Q: What does DD-PBE0 on HSE06 geometries give for the F_O–Zn_Ga pair in β-Ga2O3 (charge +1, spin 1/2, on the Ga site with 4 O at a mean 1.84 Å and the O site with 3 Ga at a mean 1.91 Å, about C1 symmetry, nucleus: Zn with 3 O at 1.86 to 1.96 Å and 1 F at 2.02 Å, part of the defect, 1.96 Å from the atom with the most spin) (remark: the sign means little, as η is near 1)?
A: The ⁶⁷Zn electric quadrupole coupling e²qQ/h is 31.8 MHz.

Task: estimate the r2SCAN on r2SCAN+rVV10 geometries result for a C atom (bonded to 2 F, and to 3 Mo of the surface) of intact adsorbed CF2 on Mo(110) (clean surface) (θ = 0.89 nm⁻²) (remark: at best metastable, as a reacted form is lower).
Answer: ground-state QTAIM charge of C 0.44 e, q_Bader(C) with the core hole (hole charge included) -0.06 e and Bader electrons gained by the adsorbate upon core-hole creation (overestimates the charge transfer) 0.96

Task: estimate the r2SCAN+rVV10 result for a 6-atom Mg cluster on Ru(0001) (lowest form found, unreacted with the surface) (remark: this method missed its lab check; the program warned about an electronic state).
Answer: E_b = [n E_adatom/slab − E_cluster/slab − (n − 1) E_slab]/n -0.12 eV, adatom detachment energy (one atom, final state an isolated adatom) -0.14 eV, energy per atom relative to the bulk metal -0.76 eV, mean adsorption energy per atom relative to free atoms (positive = exothermic) 2.58 eV, E_frag (4 + 2 atoms, fragments adsorbed) -0.16 eV and E_frag (3 + 3 atoms, fragments adsorbed) -0.18 eV

Q: What does HSE06 on r2SCAN geometries give for an In atom (bonded to 6 O; 3.73 Å from the defect) at interstitial H (charge -1; as H on metal; nearest metals In at 1.8 Å, In at 1.9 Å, In at 2.1 Å, Zn at 3.1 Å and In at 3.4 Å) in amorphous In-Zn-O with In:Zn = 5:1 (remark: such values missed their lab check, which had only other elements; a learned potential made the glass; the structure isn't a minimum in HSE06; usually not the lowest form at this charge; the sign means little, as η is near 1)?
A: The ¹¹⁵In quadrupole coupling C_Q (eQV_zz/h) is 171 MHz.